[PBEsol] tetragonal TaNbSi2P2 [P4mm], neutral Ta vacancy, 24 atoms per supercell: DOS within ~0.4 eV of E_F = 0.259 states/eV per atom
[PET-MAD-S 1.6 (machine-learned potential)] SrAl2S4 [Cccm]: average volume per atom = 23.7 Å^3/atom
[r2SCAN] rhombohedral RbLi2InCl6 [R-3], (11-20) surface, film 12.7 angstroms in thickness: E_vac − E_VBM = 7.61 eV
[r2SCAN] monoclinic In5Al2Sb7 [Cm], substitutional Sn on the In site (site 1 of 5), sublattice concentration 1/15 (remark: doubtful): substitution energy E_sub = 1.01 eV
[r²SCAN50] monoclinic WMo3S2Se6 [Pm], neutral Mo vacancy (site 3 of 3), 24 atoms per supercell (remark: doubtful: the cell, or its vacuum, may be too small for this result): calculated maximum bandgap in the neighbourhood of the Fermi energy = 1.929 eV, calculated energy of the lowest unoccupied state relative to the highest occupied state = 1.929 eV
[r²SCAN+D3(BJ)-ATM] orthorhombic BiVO4 [Pnna], neutral O self-interstitial, 48-atom simulation cell, with respect to the elemental phases: defect formation enthalpy ΔH_f = 1.38 eV
[PBEsol] tetragonal La5PSe4 [I4/mmm], neutral La vacancy (next to 1 P and 5 Se), 30-atom simulation cell, with respect to the elemental phases: defect formation enthalpy ΔH_f = 3.04 eV
[DSH] rhombohedral Ba2LaTaO6 [R-3], substitutional Cr on the Ta site, sublattice concentration 1/4: calculated energy of the lowest unoccupied state relative to the highest occupied state = 2.906 eV, M_tot per cell = 1 Bohr magnetons, largest on-site spin moment = 1.357 Bohr magnetons
[r²SCAN+SOC] orthorhombic ZrAgAl [Cmcm], (001) surface, film 10.8 angstroms in thickness: work function Φ = 3.91 eV
[PBEsol] Pb3Cd2S5 [C2/m], neutral S vacancy (site 3 of 3), 30-atom cell, from the pure elements: defect formation enthalpy ΔH_f = 2.03 eV
[PBEsol] tetragonal Rh3Ga [I4/mmm]: DOS within ~0.2 eV of E_F = 0.821 states/eV per atom, mean Fermi velocity ⟨v_F⟩ = 2.251 10⁵ m/s
[PBEsol] trigonal SrMgAu2Ge2 [P-3m1], (11-20) surface, film 6.6 angstroms in thickness: DOS within ~0.2 eV of E_F = 0.498 states/eV per atom
[HSEsol] tetragonal Ta4NbMo5 [P4/mmm], (110) surface, film 9.0 angstroms in thickness (remark: doubtful: it includes the strain energy of another functional's geometry): surface energy γ = 3.14 J/m2
[r2SCAN] monoclinic Ir3Zn7 [C2/m], (100) surface, film 6.7 angstroms in thickness: work function Φ = 4.80 eV
[PBEsol] hexagonal CaNiCu4 [P-6m2], substitutional Mg on the Ca site, Mg doping level: 25%: DOS within ~0.4 eV of E_F = 0.386 states/eV per atom
[r2SCAN] tetragonal Y5PtAu4 [P4/mmm]: a-axis lattice constant = 3.581 Å, c-axis lattice parameter = 17.66 Å, density ρ = 10.46 g/cm3, average distance from each atom to its closest neighbor = 3.075 Å, smallest interatomic separation = 3.039 Å
[PBEsol] Pd3Cu, (0001) slab, approx. thickness 9 Å, Mn instead of the outermost Cu: work function Φ = 5.06 eV
[LDA] cubic Bi4Si3O12 [I-43d], substitutional Re on the Bi site, sublattice concentration 1/8: M_tot per cell = 2 Bohr magnetons, largest on-site spin moment = 1.648 Bohr magnetons
[r2SCAN] tetragonal NiAg2Cu4 [I4mm], (100) surface, film 4.1 angstroms in thickness: largest on-site spin moment = 0.904 Bohr magnetons
[HISS] orthorhombic ScPtZn [Cmcm], neutral Zn vacancy, 36 atoms per supercell: DOS within ~0.4 eV of E_F = 0.384 states/eV per atom
[HSE12s] tetragonal Au4Ag4Sn [I4/mmm], (110) surface, film 6.3 angstroms in thickness: work function Φ = 4.38 eV
[r2SCAN] tetragonal GaGe2Bi [I-42d]: a-axis lattice constant = 6.020 Å, c-axis lattice parameter = 12.13 Å, density ρ = 6.404 g/cm3, average distance from each atom to its closest neighbor = 2.550 Å, smallest interatomic separation = 2.478 Å
[PBEsol] monoclinic Sc2PtSn [P21/m], (010) surface, film 4.4 angstroms in thickness: electron affinity = 3.49 eV
[PBEsol] tetragonal TiMnRh2 [P4/mmm]: bulk modulus K = 198 GPa
[WC] NbZnGa [P4/nmm], (100) surface, 9.2 Å film: DOS within ~0.2 eV of E_F = 0.584 states/eV per atom
[LDA] InGaAl3P5 [Imm2], (100) surface, 7.8 Å film: electron affinity = 4.41 eV
[HSE06] tetragonal Cs2Ba2AsSb [P4mm]: a-axis lattice constant = 5.865 Å, c-axis lattice parameter = 8.666 Å, density ρ = 4.106 g/cm3, average distance from each atom to its closest neighbor = 3.458 Å, avg. NN distance (Cs) = 3.685 Å
[LDA] ZrTe [P4/nmm], sheet, 1 layer: work function Φ = 3.85 eV
[PBEsol] cubic VRu3 [Pm-3m], (111) surface, film 10.8 angstroms in thickness: surface energy γ = 2.58 J/m2
[PET-OMat-S (machine-learned potential)] monoclinic ScCu4Ga3O8 [P2/m], substitutional Cd on the Ga site (site 3 of 3), sublattice concentration 1/6: substitution energy E_sub = 2.59 eV
[PBEsol] AgRhGeS4 [Imma], As substituting for S (next to 1 Ag, 1 Ge and 2 Rh), 1 in 16 (remark: doubtful): M_tot per cell = 0.376 Bohr magnetons, largest on-site spin moment = 0.056 Bohr magnetons
[HSE06] rhombohedral Sc3RhPt3 [R-3], substitutional Zr on the Sc site, Zr doping level: 16.7%: DOS within ~0.4 eV of E_F = 0.397 states/eV per atom